With r2SCAN+U, we obtain for double perovskite Ba2MnWO6 a min(donor d weight at VB edge, acceptor d weight at CB edge) of 55 %.

Calculations on Sr2CoWO6 (C2/m, monoclinic) with r2SCAN+U yield a min(donor d weight at VB edge, acceptor d weight at CB edge) of 43 %.

With r2SCAN+rVV10, we obtain for Cs2AgNbSe4 (Fddd, orthorhombic) a min(donor d weight at VB edge, acceptor d weight at CB edge) of 13 %.

With r2SCAN+U, we obtain for manganotapiolite (MnTa2O6) a min(donor d weight at VB edge, acceptor d weight at CB edge) of 53 %.

With r2SCAN+U, we obtain for Li3FeNbO5 (P-1, triclinic) a min(donor d weight at VB edge, acceptor d weight at CB edge) of 63 %.

Calculations on MnNb2O6 (P-31m) with r2SCAN+U yield a min(donor d weight at VB edge, acceptor d weight at CB edge) of 49 %.

With r2SCAN+U, we obtain for KMnVO4 (Cmcm, orthorhombic) a min(donor d weight at VB edge, acceptor d weight at CB edge) of 47 %.

Calculations on Ag3VS4 (P42/n, tetragonal) with r2SCAN+rVV10 yield a min(donor d weight at VB edge, acceptor d weight at CB edge) of 24 %.